DFT results

We ran r2SCAN meta-GGA on SnGeBi2Se5 (space group #8) and found that its mean electron effective mass is 0.16 m_e.

We ran DFT (PBEsol) on Zr3Pt2NiGe3 (space group #44) and found that its mean electron effective mass is 0.92 m_e.

We ran rVV10 on an atomically thin sheet of titanium trisulfide (space group #63) (2L) (remark: doubtful: the gap is so narrow that the bands may be inverted) and found that its mean electron effective mass is 0.66 m_e.

We ran r²SCAN+SOC on Mg2MnI3Br3 (space group #1) (remark: doubtful) and found that its mean electron effective mass is 1.71 m_e.